Computed values

crystal  case  theory  remark  Arrhenius activation energy of molecular desorption (250 °C) [eV]  log10 of the prefactor of molecular desorption in s⁻¹ (250 °C)  log10 of the rate constant of molecular desorption in s⁻¹ (150 °C)  log10 of the rate constant of molecular desorption in s⁻¹ (250 °C)
methylated amorphous SiO2 with 2.8 Si-CH3/nm² and 1.4 OH/nm² (model of SiOCH)  (ethylcyclopentadienyl)(pyrrolyl)ruthenium adsorbed on a full inhibitor layer of (dimethylamino)trimethylsilane (bound by SiMe3(NMe2) + H* → SiC3H9* + C2H7N; 0.7 per nm²), 1.45 nm² cell  transition-state theory on r2SCAN+rVV10  not checked against measurements; one patch of a glass that a learned potential made; the slab may have a lower form; with estimated vibrations  0.57  18.0  11.2  12.5